Computed values

| Formula | System | Theory | Remark | Base-10 logarithm of the zero-point-corrected forward rate in s⁻¹ at 125 °C | Base-10 logarithm of the zero-point-corrected forward rate in s⁻¹ at 400 °C |
|---|---|---|---|---|---|
| a-HfO2/a-In3GaZn2O8 interface with a nearby oxygen vacancy | 1.4 Å into the amorphous HfO2 from interface 2, total charge +2, reaction: H in the O vacancy + H on a nearby anion → the vacancy + H2 | HISS + transition-state theory with a kT/h prefactor | one path at one site in one model; the H2 is bound to the site; an end point may not be fully relaxed; may include a change elsewhere in the stack; the path dips below its start; not checked against measurements | -4.4 | 2.9 |